Q: What does HSE06 give for the Ga₃InN₂As₂ (11-20) surface [#156] (9.1 Å film)?
A: The electron affinity (EA) is 4.3 eV.

Task: estimate the r²SCAN result for SnLiRbBr₃Cl₃ [#1].
Answer: electron effective mass 0.92 mₑ

Task: estimate the PET-OMat-S (machine-learned potential) result for a neutral gold-on-platinum antisite defect in Au₉PdPt₂ [#123] (24-atom cell, from the pure elements).
Answer: defect formation enthalpy ΔH_f -0.1 eV

Q: What does HISS+SOC give for the Sn₂AuPdLa (010) surface [#11] (6.9 Å film) (remark: doubtful: it includes the strain energy of another functional's geometry)?
A: The specific surface energy is 1.1 J m⁻².

Q: What does PBEsol give for a (10-10) film of ScInTe2 (about 11 Å thick (on the ordered crystal's own axes), with Tl for the outermost In)?
A: The mean density of states in a window of roughly ±0.2 eV centred on E_F is 0.360 states/eV per atom.

Task: estimate the HSE06 result for SnGeSe₄ [#1].
Answer: computed bandgap 2.3 eV

Q: What does DD-RSH-CAM give for Nb₂Sr₃O₈ [#166]?
A: The E_onset (α = 10 μm⁻¹) is 7.943 eV, the reflectivity R(λ = 589 nm) is 8.432 %, the index of refraction n for 589 nm light is 1.818, the optical constant k at λ = 589 nm is 0.000, the index of refraction n for 193 nm light is 2.108 and the optical constant k at λ = 193 nm is 0.000.

Q: What does r²SCAN give for a neutral phosphorus vacancy in Pa₃P₄ [#220] (28-atom cell)?
A: The mean outward relaxation of the nearest neighbours around the defect is 0.015 Å and the maximum displacement of a host atom from its unrelaxed position is 0.183 Å.

Task: estimate the MACE-MPA-0 (machine-learned potential) result for Y2HfO5 [Cmcm].
Answer: formation energy from the elements -3.7 eV/atom

Task: estimate the MS1 result for RhPt2CuAl8 [P422].
Answer: mean density of states in a window of roughly ±0.4 eV centred on E_F 0.392 states/eV per atom

Q: What does vdW-DF3-opt2 give for the (100) surface of Ca3HfZr2N6 [C2/m] (14.1 Å film)?
A: The computed minimum direct energy gap is 0.523 eV.

Q: What does HSE06 give for a neutral germanium vacancy (site 4 of 5) in Ge₅Si [#4] (24-atom cell, Si-rich) (remark: doubtful: it includes the strain energy of another functional's geometry)?
A: The defect formation enthalpy ΔH_f is 2.9 eV.

Q: What does PBEsol give for Fe₂CdCaGe₄O₁₂ [#5]?
A: The magnetic moment per atom is 0.4 Bohr magnetons per atom.

Task: estimate the HSE06 result for a film with its surfaces parallel to the (110) planes of ZrO₂ (about 7 Å thick, with Se for the outermost O).
Answer: ionization potential 4.8 eV

Q: What does MS0 give for a neutral magnesium vacancy (site 1 of 2) in Y₃Mg₂ [#123] (40-atom cell)?
A: The mean density of states in a window of roughly ±0.4 eV centred on E_F is 1.154 states/eV per atom.

Q: What does r²SCAN give for the HgCaO₂ (11-20) surface [#194] (5.3 Å film)?
A: The computed bandgap is 2.6 eV.

Task: estimate the r²SCAN result for PbSr₂F₆ [#71].
Answer: electron effective mass 0.85 mₑ

Q: What does PBEsol give for Cd substituting for Ni in InNiO3 [R3c] (1 in 8)?
A: The unit-cell parameter a is 5.243 Å, the c-axis lattice parameter is 13.55 Å, the average distance from the dopant site to its 6 nearest neighbors is 2.199 Å and the volume change per atom is 3.627 %.

Q: What does r2SCAN+rVV10 give for a two-dimensional crystal of MnRhSe₄ [#10] (2 layers)?
A: The cleavage energy E_cl is 0.5 J m⁻².

Q: What does OFR2 give for a platinum atom occupying an iridium lattice site (6-fold site) in Pd₂Ir₇La₃ [#12] (1 in 21) (remark: doubtful: it includes the strain energy of another functional's geometry)?
A: The energy of substitution is -0.7 eV.

Task: estimate the r²SCAN result for Zn₄Rh₂GeSi [#187].
Answer: unit-cell parameter a 4.082 Å and c-axis lattice parameter 8.205 Å

Q: What does rev-vdW-DF2 give for the In₂AuPd (110) surface [#225] (4.7 Å film) (remark: doubtful)?
A: The mean density of states in a window of roughly ±0.2 eV centred on E_F is 0.397 states/eV per atom.

Task: estimate the SG4 result for the AlIn₂NAs₂ (11-20) surface [#156] (7.9 Å film) (remark: doubtful: it includes the strain energy of another functional's geometry).
Answer: specific surface energy 0.5 J m⁻²

Q: What does HISS give for a two-dimensional crystal of Al₂S₂Se [#12] (2 layers)?
A: The electron affinity (EA) is 3.3 eV.